{"formula": "NH2/NH-terminated β-Si3N4(10-10) (4.5 NH2/nm², 4.5 NH/nm²)", "case": "etch step (*N)SiF3 + HF(g) + HF(g) → *NH + HF(g) + SiF4(g) (HF breaking the last Si-N back bond, with a second HF as the proton's relay; once the site has reacted with 2 HF; the site also has a dative bond to *NH2), 1.32 nm² surface cell", "xc": "r2SCAN+rVV10", "ZPE correction to the reaction energy (separated reactants → separated products) [eV]": 0.03}
{"formula": "otherwise uncovered germanium (001) surface with 2×1 periodicity", "case": "reaction SiH2CH3* → SiH(CH3)* + H* (decomposition of an adsorbed fragment; the group's H moves to a surface Ge atom that is bonded to its site, and its Si atom bonds to a surface Ge atom that is bonded to its site) at neighbouring atoms of two dimers in one row (Ge-SiH2CH3 and Ge-H), 2.56 nm² surface cell", "xc": "r2SCAN+rVV10", "remark": "a state with two lone dangling bonds may have a lower, spin-polarized form; the reference surface relaxed to a lower form", "difference in zero-point energy between products and reactants (products minus reactants) [eV]": -0.02}
{"formula": "amorphous GeSe", "case": "reaction Ge-Se + H2O → Ge-OH + H-Se of one molecule with one Ge-Se bond, at one 2.37 Å bond picked as typical, with the attacked Ge bonded to 2 Se and 2 Ge, and the leaving Se to 2 Ge at an angle of 107° to the bond", "xc": "r2SCAN+rVV10", "remark": "a learned potential made the glass", "ZPE correction to ΔE_rxn (relative to the separated gas molecule and glass) [eV]": 0.00}
{"formula": "chlorine-passivated Si0.5Ge0.5(100)-2×1 surface with a single Cl bonded to every dimer atom", "case": "etch step (*Si)GeCl3 + *Si-Cl → *Si-*Si + GeCl4(g), where the two that stay were already bonded before the step (GeCl4 leaving, with a neighbour's Cl; once the site has reacted with 2 HCl), Ge site with initial Ge-Cl bond lengths of 2.15, 2.15 and 2.15 Å and Ge-Si of 2.43 Å, cleavage of the 2.43 Å bond, 1.22 nm² surface cell", "xc": "r2SCAN+rVV10", "remark": "includes the strain of a crowded layer; may include the relief of strain in an etched pit; one random arrangement of the alloy", "zero-point correction to the reaction energy to the separated products [eV]": -0.05}
{"formula": "hydroxylated α-Al2O3(0001) (15.3 bridging OH nm⁻²)", "case": "reaction O-H* + TiCp(NMe2)3 → O-Ti(C5H5)(NMe2)2* + HNMe2 (first ligand exchange), 1.37 nm² supercell", "xc": "r2SCAN+rVV10", "remark": "other bonds change too", "ZPE correction to the reaction energy from separated reactants to separated products [eV]": -0.02}
{"formula": "F/Si(100)-(2×1) with F-Si-Si-F dimers", "case": "etch step (*Ge)(*Si)(*SiF)SiF + F2(g) → (*Si)(*SiF)SiF2 + *GeF (F2 breaking the Si-Ge back bond; Ge in place of one of the site's Si neighbours), 1.18 nm² surface cell", "xc": "r2SCAN+rVV10", "ZPE(product) − ZPE(separated reactants) [eV]": 0.06}